Crystal & Space group & Method & Result \\
\hline
AgBaSF & P4/nmm & DFT-r2SCAN & density 5.83 g/cm³; energy above competing phases -36 meV/atom; cohesive energy 4.46 eV/atom \\
BiNi3O6 & C2/m & DFT-HSE06 & calculated least direct gap 0.46 eV \\
rhombohedral Cd2Ca2KP3 & R-3m & r2SCAN+rVV10 & calculated band gap 0.95 eV \\
trigonal U2La2O9 & P-3m1 & DFT-PBEsol & calculated band gap 1.34 eV \\